DFT results

1. Cu(CF3C(O)CC(CF3)O)(cod) adsorbed on Al/Cu-terminated η2-CuAl(001) (axes b < c < a), cod: 1,5-cyclooctadiene: rev-vdW-DF2 (remark: some starts fell apart, so it may be short-lived) intra-adsorbate Cu–O bond length 1.99 Å, maximum O-C bond length within the adsorbate 1.30 Å, maximum C-F bond length within the adsorbate 1.37 Å